Calculated properties

Q: What does HSE06 (partly with r2SCAN force constants) + T-matrix and Boltzmann transport give for a Pt-on-C substitution in 4H-silicon carbide (4H structure, k site of the C sublattice, defect charge +2, 1e20 defects per cm³, phonon-carrier scattering excluded, isotropic average) (remark: the same calculation in r2SCAN missed its lab check on dopants that give free carriers; the defect's scattering is probably a little low; from a small supercell, whose images affect the defect strongly)?
A: The phonon thermal conductivity at 200 K is 152 W/m-K, the phonon thermal conductivity at 400 K is 101 W/m-K and the phonon thermal conductivity at 600 K is 77.9 W/m-K.